Calculated properties

monoclinic (P21/c) HfO2 with N on 1.56% of the anion sites and H on 1.56% of the anion sites, stress-free, Hf32O62NH cell by r2SCAN (remark: not checked against measurements) -> mean high-frequency relative permittivity 4.60
m-phase Hf0.5Zr0.5O2 (P21/c) containing aluminum at 6.25% and phosphorus at 6.25% of all cations, fully relaxed Hf14Zr14Al2P2O64 supercell, one special quasi-random structure by HSE06 (remark: not checked against measurements; a more distorted form of the stress-free monoclinic phase is lower) -> mean high-frequency relative permittivity 4.18
gadolinium–silicon co-doped tetragonal Hf0.5Zr0.5O2 (P42/nmc), on 12.5% and 6.25% of cation sites respectively, with 3.12% of O sites vacant as compensation, fully relaxed Hf13Zr13Gd4Si2O62 supercell, one special quasi-random structure by HSE06 (remark: not checked against measurements; the tetragonal cell is distorted, and is tetragonal only on average) -> mean high-frequency relative permittivity 4.39
vanadium and nitrogen co-doped monoclinic ZrO2 (P21/c) with cation-site and anion-site dopant fractions of 3.12% and 1.56% respectively, fully relaxed Zr31VO63N supercell, one special quasi-random structure by r2SCAN+rVV10 (remark: not checked against measurements) -> mean high-frequency relative permittivity 4.99
polar orthorhombic (Pca21) HfO2 with Y on 6.25% of the cation sites, Ce on 3.12% of the cation sites and compensating vacancies on 1.56% of the O sites, stress-free, one quasi-random Hf29Y2CeO63 cell by r2SCAN+rVV10 (remark: not checked against measurements) -> mean high-frequency relative permittivity 4.75
Ti-doped t-Hf0.5Zr0.5O2 (P42/nmc, 12.5% Ti on cation sites), polar-phase (111) in-plane lattice, ε∥ = +2%, this phase in its lowest-energy epitaxial orientation, single quasirandom Hf14Zr14Ti4O64 supercell by PBEsol (remark: not checked against measurements; the tetragonal cell is distorted, and is tetragonal only on average) -> mean high-frequency relative permittivity 5.46
tetragonal (P42/nmc) ZrO2:Eu with Eu at a cation-site fraction of 6.25% and compensating V_O at an O-site fraction of 1.56%, fully relaxed Zr30Eu2O63 supercell, one special quasi-random structure by r2SCAN+rVV10 (remark: not checked against measurements) -> mean high-frequency relative permittivity 5.06
monoclinic (P21/c) Hf0.25Zr0.75O2 with Ti on 3.12% of the cation sites, stress-free, one quasi-random Zr24Hf7TiO64 cell by PBEsol (remark: not checked against measurements) -> mean high-frequency relative permittivity 5.29
tetragonal (P42/nmc) ZrO2:Sc with Sc at a cation-site fraction of 12.5% and compensating V_O at an O-site fraction of 3.12%, polar-phase (111) in-plane lattice, ε∥ = 0%, this phase in its lowest-energy epitaxial orientation, single quasirandom Zr28Sc4O62 supercell by r2SCAN+rVV10 (remark: not checked against measurements) -> mean high-frequency relative permittivity 5.02
tetragonal (P42/nmc) ZrO2 with Si on 3.12% of the cation sites and Ti on 3.12% of the cation sites, stress-free, one quasi-random Zr30SiTiO64 cell by r2SCAN+rVV10 (remark: not checked against measurements) -> mean high-frequency relative permittivity 5.07
Si-doped t-Hf0.25Zr0.75O2 (P42/nmc, 3.12% Si on cation sites), fully relaxed Zr24Hf7SiO64 supercell, one special quasi-random structure by LDA (remark: not checked against measurements) -> mean high-frequency relative permittivity 5.46
sulfur-substituted monoclinic HfO2, space group P21/c, with S on 1.56% of anion sites, Hf32O63S supercell, zero stress by r2SCAN (remark: not checked against measurements) -> mean high-frequency relative permittivity 4.66